Simulation summary

Within r2SCAN+rVV10, glassy SbSeS (atomic ratio Sb:Se:S = 38:57:5) (remark: a learned potential made the glass; its conductivities tend to be high) is found to have an amorphous limit of thermal conductivity (Cahill–Pohl) at 300 K of 0.28 W/(m·K), a high-temperature minimum thermal conductivity (Cahill model) of 0.28 W/(m·K), a longitudinal acoustic (LA) sound velocity v_LA of 2.37 km s⁻¹ and a transverse sound speed c_T of 1.25 km s⁻¹. amorphous Ta<sub>2</sub>O<sub>5</sub>/HfO<sub>2</sub>-doped ZrO<sub>2</sub> (17 mol% Ta<sub>2</sub>O<sub>5</sub> and 7 mol% HfO<sub>2</sub>) was studied in r2SCAN+rVV10 (remark: a learned potential made the glass), where its amorphous limit of thermal conductivity (Cahill–Pohl) at 300 K equals 0.96 W/(m·K), its high-temperature minimum thermal conductivity (Cahill model) equals 1.1 W/(m·K), its longitudinal acoustic (LA) sound velocity v_LA equals 5.18 km s⁻¹ and its transverse sound speed c_T equals 2.70 km s⁻¹. Within r2SCAN+rVV10, glassy GeSiSbSe (atomic ratio Ge:Si:Sb:Se = 27:22:12:39) (remark: a learned potential made the glass; its conductivities tend to be high) is found to have an amorphous limit of thermal conductivity (Cahill–Pohl) at 300 K of 0.41 W/(m·K), a high-temperature minimum thermal conductivity (Cahill model) of 0.43 W/(m·K), a longitudinal acoustic (LA) sound velocity v_LA of 3.25 km s⁻¹ and a transverse sound speed c_T of 1.82 km s⁻¹. glassy Al25.8Si13.9O48.3N12.1 was studied in r2SCAN+rVV10 (remark: a learned potential made the glass), where its amorphous limit of thermal conductivity (Cahill–Pohl) at 300 K equals 1.4 W/(m·K), its high-temperature minimum thermal conductivity (Cahill model) equals 1.9 W/(m·K), its longitudinal acoustic (LA) sound velocity v_LA equals 7.82 km s⁻¹ and its transverse sound speed c_T equals 4.44 km s⁻¹. Within r2SCAN+rVV10, glassy In35.1Mg6.2O58.8 (remark: a learned potential made the glass) is found to have an amorphous limit of thermal conductivity (Cahill–Pohl) at 300 K of 0.90 W/(m·K), a high-temperature minimum thermal conductivity (Cahill model) of 1.0 W/(m·K), a longitudinal acoustic (LA) sound velocity v_LA of 4.98 km s⁻¹ and a transverse sound speed c_T of 2.55 km s⁻¹. glassy Si20.6P8.2Y3.9O67.4 was studied in r2SCAN+rVV10 (remark: a learned potential made the glass), where its amorphous limit of thermal conductivity (Cahill–Pohl) at 300 K equals 0.97 W/(m·K), its high-temperature minimum thermal conductivity (Cahill model) equals 1.1 W/(m·K), its longitudinal acoustic (LA) sound velocity v_LA equals 5.26 km s⁻¹ and its transverse sound speed c_T equals 3.08 km s⁻¹. Within r2SCAN+rVV10, glassy Sn20.8Ga12.5In2.5O64.2 (remark: a learned potential made the glass) is found to have an amorphous limit of thermal conductivity (Cahill–Pohl) at 300 K of 1.0 W/(m·K), a high-temperature minimum thermal conductivity (Cahill model) of 1.1 W/(m·K), a longitudinal acoustic (LA) sound velocity v_LA of 5.38 km s⁻¹ and a transverse sound speed c_T of 2.83 km s⁻¹. glassy In14.6Zn14.6Sn11.4O59.3 was studied in r2SCAN+rVV10 (remark: a learned potential made the glass), where its amorphous limit of thermal conductivity (Cahill–Pohl) at 300 K equals 0.91 W/(m·K), its high-temperature minimum thermal conductivity (Cahill model) equals 1.0 W/(m·K), its longitudinal acoustic (LA) sound velocity v_LA equals 4.96 km s⁻¹ and its transverse sound speed c_T equals 2.52 km s⁻¹. amorphous Al70Si30 oxynitride with 39% N was studied in r2SCAN+rVV10 (remark: a learned potential made the glass), where its amorphous limit of thermal conductivity (Cahill–Pohl) at 300 K equals 1.5 W/(m·K), its high-temperature minimum thermal conductivity (Cahill model) equals 2.1 W/(m·K), its longitudinal acoustic (LA) sound velocity v_LA equals 8.76 km s⁻¹ and its transverse sound speed c_T equals 4.88 km s⁻¹. amorphous SiO<sub>2</sub>-SrO-CaO (33 mol% SrO and 8 mol% CaO, balance SiO<sub>2</sub>) was studied in r2SCAN+rVV10 (remark: a learned potential made the glass), where its amorphous limit of thermal conductivity (Cahill–Pohl) at 300 K equals 0.89 W/(m·K), its high-temperature minimum thermal conductivity (Cahill model) equals 0.99 W/(m·K), its longitudinal acoustic (LA) sound velocity v_LA equals 5.01 km s⁻¹ and its transverse sound speed c_T equals 2.78 km s⁻¹. glassy GeTeSe (atomic ratio Ge:Te:Se = 31:17:52) was studied in r2SCAN+rVV10 (remark: a learned potential made the glass; its conductivities tend to be high), where its amorphous limit of thermal conductivity (Cahill–Pohl) at 300 K equals 0.25 W/(m·K), its high-temperature minimum thermal conductivity (Cahill model) equals 0.25 W/(m·K), its longitudinal acoustic (LA) sound velocity v_LA equals 2.20 km s⁻¹ and its transverse sound speed c_T equals 1.19 km s⁻¹. glassy Si27.6P4.9O67.5 was studied in r2SCAN+rVV10 (remark: a learned potential made the glass; the cells have voids), where its amorphous limit of thermal conductivity (Cahill–Pohl) at 300 K equals 1.0 W/(m·K), its high-temperature minimum thermal conductivity (Cahill model) equals 1.2 W/(m·K), its longitudinal acoustic (LA) sound velocity v_LA equals 5.62 km s⁻¹ and its transverse sound speed c_T equals 3.44 km s⁻¹.